{"formula": "Ba3CaSb2O9", "sg": "C2/c", "xc": "r2SCAN meta-GGA", "ΔHf [eV/atom]": -2.59}
{"formula": "Al5P3Se3", "sg": "No. 25", "case": "mobile holes (h⁺)", "xc": "r²SCAN with spin–orbit coupling", "S (600 K, doping 1e+18 cm⁻³) [μV/K]": 627, "S (600 K, doping 1e+19 cm⁻³) [μV/K]": 429, "S (600 K, doping 1e+20 cm⁻³) [μV/K]": 233, "S (600 K, doping 1e+21 cm⁻³) [μV/K]": 58}